| Crystal | System | Method | Result |
|---|---|---|---|
| gaseous TiClBr2 | name: dibromochlorotitanium | ωB97M-V//ωB97X-D3(BJ) | Ti-centred 3d character of the orbital holding the additional electron in the structurally relaxed anion 84 %; Br-centred 4p character of the orbital holding the additional electron in the structurally relaxed anion 10 %; added-electron orbital character not attributable to occupied free-atom shells (geometry-optimized anion) 6 %; rms radius of the anion orbital holding the extra electron after geometry relaxation 1.2 Å |
| gaseous TiF2Cl2 | name: dichlorodifluorotitanium | ωB97M-V//ωB97X-D3(BJ) | Ti-centred 3d character of the orbital holding the additional electron in the structurally relaxed anion 72 %; Cl-centred 3p character of the orbital holding the additional electron in the structurally relaxed anion 14 %; F-centred 2p character of the orbital holding the additional electron in the structurally relaxed anion 4 %; added-electron orbital character not attributable to occupied free-atom shells (geometry-optimized anion) 10 %; rms radius of the anion orbital holding the extra electron after geometry relaxation 1.3 Å |
| gaseous Ti(SiH3)4 | name: tetrakis(silyl)titanium | ωB97M-V//ωB97X-D3(BJ) | Ti-centred 3d character of the orbital holding the additional electron in the structurally relaxed anion 95 %; rms radius of the anion orbital holding the extra electron after geometry relaxation 1.2 Å |
| gaseous TiF4(AsH3) | name: (arsine)tetrafluorotitanium | ωB97M-V//ωB97X-D3(BJ) | Ti-centred 3d character of the orbital holding the additional electron in the structurally relaxed anion 73 %; F-centred 2p character of the orbital holding the additional electron in the structurally relaxed anion 14 %; added-electron orbital character not attributable to occupied free-atom shells (geometry-optimized anion) 10 %; rms radius of the anion orbital holding the extra electron after geometry relaxation 1.1 Å |